the gas-phase dissociative electron attachment e⁻ + As(OMe)3 → As(OMe)2⁻ + OCH3 was studied in r2SCAN-D4//ωB97X-D3(BJ) (remark: not checked against measurements), where its 0 K thermochemical limit for the reaction equals 2.23 eV.

the gas-phase ion-pair formation e⁻ + Si(OH)(OtBu)2 → Si(OH)(OtBu)⁺ + OtBu⁻ + e⁻ was studied in r2SCAN-D4//ωB97X-D3(BJ) (remark: not checked against measurements), where its 0 K thermochemical limit for the reaction equals 9.42 eV.

Within B2GP-PLYP-D3(BJ)//ωB97X-D3(BJ), the gas-phase dissociative electron attachment e⁻ + SbH2(SiMe3) → SbH2⁻ + SiMe3 (remark: not checked against measurements) is found to have a 0 K thermochemical limit for the reaction of 1.37 eV.

Within r2SCAN-D4//ωB97X-D3(BJ), the gas-phase dissociative ionization e⁻ + PH(tBu) → P(tBu) + H⁺ + 2 e⁻ (remark: not checked against measurements) is found to have a 0 K thermochemical limit for the reaction of 16.80 eV.